DFT results

TaRhPt (Imm2) by MS-PBEl -> atomic volume 15.2 Å^3/atom
Sr₂Cd₂SiGe (P4mm) by PBEsol -> atomic volume 25.1 Å^3/atom
WV₂N (C2/m) by mBEEF -> density of states within about 0.2 eV of the Fermi energy 0.665 states/eV per atom, mean Fermi velocity ⟨v_F⟩ 3.944 10⁵ m/s
Ga₃AlN₄ (I4̄2m), -3% axial strain in the [001] direction by CHGNet 0.3.0 (machine-learned potential) -> minimum optical phonon frequency ω_min at the Γ point (imaginary modes negative) 169.0 cm-1
ScAlO3 (R32) by PBEsol -> orientationally averaged refractive index in the long-wavelength limit 2.036, double refraction (n_e − n_o) -0.065
HfZrV₂Ge₂ (I4mm) by PBEsol -> computed band gap 0.00 eV
β-SiC, (111) biaxial strain, ε = -0.5% by HSE06 -> computed minimum vertical band gap 5.756 eV; vs measured: unstrained SiC (cubic, F-43m): smallest direct gap 6.0 eV (300 K)
MgAu2Sn (P4/mmm) by PET-OMAD-S (machine-learned potential) -> minimum optical phonon frequency ω_min at the Γ point (imaginary modes negative) 23.73 cm-1
Cd₂AgSn (F4̄3m) by LDA -> density of states within about 0.2 eV of the Fermi energy 0.490 states/eV per atom, mean Fermi velocity ⟨v_F⟩ 10.49 10⁵ m/s
ScTaAl₄ (F4̄3m) by HISS -> density of states within about 0.2 eV of the Fermi energy 0.146 states/eV per atom
MgAl₂GeN₄ (I4̄2m) by PBEsol -> compression modulus 181 GPa
Ta2MoCO2 (Pm) by r2SCAN -> density of states within about 0.2 eV of the Fermi energy 0.476 states/eV per atom, direction-averaged Drude plasma frequency 3.317 eV, directionally averaged resistivity–mean free path product 15.75 10⁻¹⁶ Ω m²
V2PdC (R3m) by r2SCAN-L -> density of states within about 0.2 eV of the Fermi energy 0.880 states/eV per atom, mean Fermi velocity ⟨v_F⟩ 2.365 10⁵ m/s
Ga₂TeSe (Pm) by optB88-vdW -> atomic volume 28.4 Å^3/atom
SrAg₃Si₂ (P6/mmm) by PBEsol -> enthalpy of formation -0.11 eV atom⁻¹
Mg₃Sr (Fm3̄m) by r2SCAN-L -> enthalpy of formation -0.01 eV atom⁻¹
Cd₄ZnSeTe₄ (I4̄m2) by HSE06 -> lattice constant a 4.517 Å, c 32.05 Å, ρ 5.607 g/cc, mean nearest-neighbour distance 2.744 Å, shortest bond length from Cd to its first coordination sphere 2.693 Å, maximum first-shell Cd–neighbour separation r_max 2.829 Å
Li₄BaP₂ (R3̄m), in the Li₄BaAs₂ lattice by r2SCAN -> mean nearest-neighbour distance 2.710 Å, average P-site bond length (7 nearest neighbors) 2.694 Å
BaSr₂La₄O₉ (R3) by r2SCAN -> enthalpy of formation -3.31 eV atom⁻¹
Zn₂C (P3̄m1) by LDA -> enthalpy of formation 0.97 eV atom⁻¹
MnCo₄Ga₃ (R3̄m) by PBEsol (remark: without LO-TO splitting) -> ω_max(Γ) 269 cm-1
Ti3RuAl2 (P4/mmm) by MACE-MPA-0 (machine-learned potential) -> enthalpy of formation -0.45 eV atom⁻¹
InPbO₃ (P3̄1m) by MACE-MPA-0 (machine-learned potential) -> compression modulus 49 GPa
PdNiCuSi (I4̄m2), in the PdNiCuGa lattice by HSE12 -> computed band gap 0.00 eV
Mn₂InGa (P4/mmm) by HISS (remark: without LO-TO splitting) -> ω_max(Γ) 185 cm-1
NaSrSb (F4̄3m) by r2SCAN -> enthalpy of formation -0.98 eV atom⁻¹
Li₂CaI₄ (C2/m) by GW (G₀W₀@r2SCAN) -> computed band gap 6.50 eV
TaAl₃ (P6₃/mmc) by LDA (remark: doubtful: it includes the strain energy of another functional's geometry) -> enthalpy of formation -0.15 eV atom⁻¹; vs measured: TaAl3 (I4/mmm): formation enthalpy -26.1 kcal/mol (298 K)
CsAuCaTe₂ (Cmme) by SevenNet-0 (machine-learned potential) -> minimum optical phonon frequency ω_min at the Γ point (imaginary modes negative) 10.01 cm-1
Ca4BiTe2Br (I4/mmm) by r2SCAN -> hole conductivity effective mass (directional harmonic mean) 0.506 m0
Ra2ZnF6 (P-3m1) by r2SCAN+D3(BJ)-ATM -> m_e* 0.40 m0
ZnGa₂SSe₃ (P1) by PET-OMat-S (machine-learned potential) -> polycrystalline shear modulus in the Voigt-Reuss-Hill approximation 25.44 GPa, Hill-averaged Young's modulus 62.44 GPa, ν (Hill average) 0.227, polycrystalline longitudinal elastic wave velocity v_l 3.945 km s⁻¹, transverse elastic wave velocity in the polycrystal 2.343 km s⁻¹, Debye temperature from elastic wave velocities 266.8 K